## GaFe2O4 [Imma, no. 74], +0.5% isotropic strain within the (100) plane
MACE-MPA-0 (machine-learned potential) results
energy relative to the unstrained structure: 0.391 meV atom⁻¹
mean biaxial stress (tension positive): 1.119 GPa

## SnSi4C5 [P3m1, no. 156], uniaxial strain ε = -2% along [1-100]
PBE results
theoretical Eg (direct): 2.216 eV

## Ni2CoFe2 [I4mm, no. 107], uniaxial strain ε = -3.6% along [001]
PBEsol results
mean transverse strain ε_trans: 1.362 %

## CoCuSr4N4 [C2/m, no. 12], +0.5% isotropic strain within the (001) plane
RPBE results
remark: doubtful: the gap is so narrow that the bands may be crossed or inverted
theoretical band gap Eg: 0.11 eV

## HfGeSi2O8 [Pm], +3% biaxial strain in the (010) plane
PBEsol results
mean atomic volume: 9.8 Å³ per atom

## MoWTe4, two-dimensional structure
PBE results
conduction band minimum below the vacuum level: 3.70 eV

## titanium(IV) oxide (TiO2) [P6222, no. 180]
PBEsol results
mass density: 2.248 g/cm^3
average nearest-neighbor distance: 1.807 Å
unit-cell parameter a: 5.709 Å
c-axis length: 6.270 Å
mean Ti-site bond distance (CN = 4): 1.807 Å
expt.: TiO2 (α): density 4.14 g/cm³

## VTiSi4 [P2/c, no. 13], uniaxial strain ε = -2% along [100]
r²SCAN results
near-Fermi-level density of states (DOS, window half-width ≈ 0.4 eV): 0.351 states/eV per atom
energy relative to the unstrained structure: 4.125 meV atom⁻¹
stress along the uniaxial loading direction (positive for tension): -5.144 GPa

## β-copper diarsenate
PBEsol results
remark: not the ground state
mass density: 4.727 g/cm^3
average nearest-neighbor distance: 1.731 Å
unit-cell parameter a: 7.281 Å
unit-cell edge length b: 8.229 Å
c-axis length: 4.917 Å
lattice angle β of the conventional cell: 111.9 degrees
expt.: Cu2As2O7 (monoclinic): density 4.67 g/cm³

## Bi4MnHfCa2 [P-4m2, no. 115]
RPBE results
theoretical band gap Eg: 0.00 eV

## Sb2Mn2O7 [Fd-3m, no. 227]
HSE03 results
remark: not the ground state
net magnetization: 0.55 Bohr magnetons per atom

## Si7C [Amm2, no. 38], -1.2% isotropic strain within the (001) plane
PBE results
mean atomic volume: 17.4 Å³ per atom

## HgFe3C [Pm-3m, no. 221]
PBE results
remark: without LO-TO splitting
ω_max(Γ): 572 cm⁻¹

## CdSiCS [P3m1, no. 156], uniaxial strain ε = -1% along [0001]
GW (G0W0@PBEsol) results
theoretical band gap Eg: 1.60 eV

## Al2SeS [P3m1, no. 156], +1.6% (0001) biaxial strain, out-of-plane dimension fixed
PBE+D3(BJ) results
remark: without LO-TO splitting
ω_max(Γ): 469 cm⁻¹

## MoCaSe2Cl [I-4m2, no. 119]
PET-OMat-S (machine-learned potential) results
E_form: -0.94 eV/atom

## GeSn4C [Imm2, no. 44]
LDA results
mass density: 6.165 g/cm^3
average nearest-neighbor distance: 2.466 Å
unit-cell parameter a: 3.998 Å
unit-cell edge length b: 4.088 Å
c-axis length: 18.44 Å
mean distance between the Sn site and its first-shell neighbors: 2.664 Å

## IrTe2 [Pnnm]
PET-OMat-S (machine-learned potential) results
lowest zone-center optical phonon frequency (negative if imaginary): 63.30 cm⁻¹

## ZrSi5C5Sn [Cm, no. 8]
MACE-MPA-0 (machine-learned potential) results
E_form: 0.09 eV/atom

## Mo2WGeSi5 [Cm, no. 8], uniaxial strain ε = -3.6% along [010]
r²SCAN results
mean atomic volume: 13.3 Å³ per atom

## chalcopyrite CuInSe2 [I-42d], +1% biaxial strain in the (110) plane, other dimensions held
PBE results
energy relative to the unstrained structure: 1.788 meV atom⁻¹
mean biaxial stress (tension positive): 1.188 GPa

## Ga2AlP3 [P3m1], +1.2% uniaxial strain along [1-100]
LDA results
theoretical band gap Eg: 1.44 eV

## A15 Ta3Ge [Pm-3n, no. 223]
optB88-vdW results
bulk modulus: 183 GPa

## Zr2HfN3 [Immm, no. 71]
r²SCAN results
unit-cell parameter a: 3.228 Å
unit-cell edge length b: 4.563 Å
c-axis length: 9.701 Å
mass density: 9.368 g/cm^3
average nearest-neighbor distance: 2.263 Å
minimum first-shell coordination distance d_min of N: 2.245 Å